Calculated properties

Crystal  Case  Method  Remark  Thermodynamic threshold energy at 0 K [eV]
gas-phase dissociative ionization e⁻ + NEtMe2 → NMe2 + C2H5⁺ + 2 e⁻  parent molecule: ethyldimethylamine  CCSD(T)//ωB97X-D3(BJ)  -  11.40
gas-phase dissociative electron attachment e⁻ + SiMe2(tBu) → SiMe(tBu)⁻ + CH3  -  r²SCAN-D4//ωB97X-D3(BJ)  not checked against measurements  1.98
the gas-phase dissociative electron attachment e⁻ + Ga(CF3) → Ga + CF3⁻  -  B2GP-PLYP-D3(BJ)//ωB97X-D3(BJ)  not checked against measurements  1.10
the gas-phase dissociative ionization e⁻ + CF3CH=CHF → CF3⁺ + CHF=CH + 2 e⁻  parent molecule: (E)-1,3,3,3-tetrafluoropropene  r²SCAN-D4//ωB97X-D3(BJ)  -  13.55
the gas-phase dissociative ionization e⁻ + Ga(O2CH) → Ga + O2CH⁺ (rearranged) + 2 e⁻  -  B2GP-PLYP-D3(BJ)//ωB97X-D3(BJ)  not checked against measurements  12.30
reaction CHClBr(g) + e⁻ → CHCl⁻(g) + Br(g)  -  CCSD(T)//ωB97X-D3(BJ)  not checked against measurements  1.68
appearance of As⁺ from gas-phase AsH under electron impact (co-products: H + 2 e⁻)  -  ωB97M-V//ωB97X-D3(BJ)  not checked against measurements; an atom's spin-orbit lowering may be too small  12.39
the gas-phase dissociative ionization e⁻ + SiI3 → SiI2 + I⁺ + 2 e⁻  -  CCSD(T)//ωB97X-D3(BJ)  not checked against measurements  11.72
gas-phase dissociative ionization e⁻ + BCl2(acac) → BCl2 + acac⁺ (rearranged) + 2 e⁻  acac: acetylacetonato  PBE0-D3(BJ)//ωB97X-D3(BJ)  not checked against measurements  14.01
gas-phase dissociative ionization e⁻ + ZnEt(vinyl) → ZnEt + C2H3⁺ + 2 e⁻  -  r²SCAN-D4//ωB97X-D3(BJ)  not checked against measurements  11.91
appearance of I⁺ from gaseous SiHBr₂I under electron impact (co-products: SiHBr₂ + 2 e⁻)  -  CCSD(T)//ωB97X-D3(BJ)  not checked against measurements  13.28
gas-phase dissociative ionization e⁻ + CuCp(SMe2) → CuCp + Me2S⁺ + 2 e⁻  -  B2GP-PLYP-D3(BJ)//ωB97X-D3(BJ)  not checked against measurements  10.26
the gas-phase ion-pair formation e⁻ + Ag(CNMe) → Ag⁺ + CNMe⁻ (as loosely held pieces) + e⁻  CNMe: methyl isocyanide  B2GP-PLYP-D3(BJ)//ωB97X-D3(BJ)  not checked against measurements  8.02
gas-phase dissociative ionization e⁻ + SiPh(OMe)2 → Si(OMe)2 + Ph⁺ + 2 e⁻  -  B2GP-PLYP-D3(BJ)//ωB97X-D3(BJ)  not checked against measurements  10.37
gas-phase dissociative ionization e⁻ + MoEtCl4 → MoEtCl3⁺ (rearranged) + Cl + 2 e⁻  -  B2GP-PLYP-D3(BJ)//ωB97X-D3(BJ)  not checked against measurements  10.27
gas-phase ion-pair formation e⁻ + MgCl(NMe2) → Mg(NMe2)⁺ + Cl⁻ + e⁻  -  PBE0-D3(BJ)//ωB97X-D3(BJ)  not checked against measurements; a ground state's spin is unsure  7.94
gas-phase dissociative electron attachment e⁻ + AsH2(tBu) → AsH2 + tBu⁻  -  CCSD(T)//ωB97X-D3(BJ)  not checked against measurements  2.45
gas-phase dissociative ionization e⁻ + Me2SO2 → CH3SO2CH2 + H⁺ + 2 e⁻  parent molecule: dimethyl sulfone  CCSD(T)//ωB97X-D3(BJ)  not checked against measurements  18.04
the gas-phase ion-pair formation e⁻ + InMe3(NHMe2) → InMe3⁻ + HNMe2⁺ + e⁻  -  PBE0-D3(BJ)//ωB97X-D3(BJ)  not checked against measurements  8.56
appearance of Br⁺ from gaseous NbOBr₂ under electron impact (co-products: NbOBr + 2 e⁻)  -  CCSD(T)//ωB97X-D3(BJ)  not checked against measurements; some of this molecule's thresholds have a large triples correction  15.91
gas-phase ion-pair formation e⁻ + Zr(NH2)(NMe2) → Zr(NH2)⁺ + NMe2⁻ + e⁻  -  ωB97M-V//ωB97X-D3(BJ)  not checked against measurements; a ground state's spin is unsure; spin-contaminated  9.31
gas-phase dissociative electron attachment e⁻ + SnF4(NMe3) → SnF3(NMe3) + F⁻  -  ωB97M-V//ωB97X-D3(BJ)  not checked against measurements  1.45
gas-phase dissociative electron attachment e⁻ + PH2Ph → PH2⁻ + Ph  -  CCSD(T)//ωB97X-D3(BJ)  not checked against measurements  2.29
the gas-phase dissociative ionization e⁻ + AlMe2(iPr) → AlMe(iPr)⁺ + CH3 + 2 e⁻  -  r²SCAN-D4//ωB97X-D3(BJ)  not checked against measurements  9.39
electron-impact ion-pair formation from gas-phase Te(SiH₃) giving SiH₃⁺ + Te⁻  -  ωB97M-V//ωB97X-D3(BJ)  not checked against measurements  8.75
gas-phase ion-pair formation e⁻ + SiH3(SMe) → SiH2(SMe)⁺ + H⁻ + e⁻  -  ωB97M-V//ωB97X-D3(BJ)  not checked against measurements  9.92
the gas-phase dissociative ionization e⁻ + IrCp(C2H4)(CO) → Ir(C2H4)(CO)⁺ + Cp + 2 e⁻  -  B2GP-PLYP-D3(BJ)//ωB97X-D3(BJ)  not checked against measurements  12.11
gas-phase dissociative electron attachment e⁻ + BCl2(NHtBu) → BCl2 + NHtBu⁻  -  PBE0-D3(BJ)//ωB97X-D3(BJ)  not checked against measurements  4.80
the gas-phase dissociative ionization e⁻ + CH2I2 → CH2I + I⁺ + 2 e⁻  -  CCSD(T)//ωB97X-D3(BJ)  -  12.36
dissociative attachment process e + CF₃OCF=CF₂ → F⁻ + CF₃OCCF₂ in the gas phase  parent molecule: perfluoro(methyl vinyl ether)  r²SCAN-D4//ωB97X-D3(BJ)  not checked against measurements  1.84
gas-phase dissociative electron attachment e⁻ + BMe2(OSiH3) → BMe(OSiH3)⁻ (rearranged) + CH3  -  r²SCAN-D4//ωB97X-D3(BJ)  not checked against measurements  2.29
the gas-phase dissociative electron attachment e⁻ + SeO2Br2 → SeO2Br⁻ + Br  -  r²SCAN-D4//ωB97X-D3(BJ)  not checked against measurements  -2.83